DFT results

Calculations on Im-3m tungsten(110) on I4mm PZT 50/50 (110) [perovskite (100)] with r²SCAN+rVV10 with HSE06 band edges (remark: this method failed a lab check: a barrier's change between two metals on one substrate) yield a Schottky barrier height for holes of 3.02 eV. With r²SCAN with HSE06 band edges, we obtain for the amorphous alumina–crystalline Mo<sub>3</sub>ScN<sub>4</sub> interface (remark: a learned potential made the glass; doubtful) a Schottky barrier height for holes of 4.633 eV.